Computed values

| Crystal | Symmetry | Method | Result |
|---|---|---|---|
| thallium mercury sulfide Tl₂Hg₃S₄ | Ibam | r2SCAN+rVV10 | calculated minimum direct band gap 1.02 eV |
| zinc indium gallium selenide ZnInGaSe₄ | I-4 | HSEsol | calculated minimum direct band gap 2.20 eV; mass density 5.32 g/cm³; energy relative to competing phases 1 meV/atom |